We ran r2SCAN on the (010) surface of CaRuO4 [Cmcm] and found that its vacuum work function is 6.42 eV.
When a (021) slab of Ni3Hf [Pmmn] (no spin) is calculated with r2SCAN+rVV10, the vacuum work function is 4.40 eV.
We ran r2SCAN on the (211) surface of ScTaRu2 [Fm-3m] and found that its vacuum work function is 3.58 eV.
We ran r2SCAN on the (010) surface of Zr3GeC [Cmcm] and found that its vacuum work function is 4.53 eV.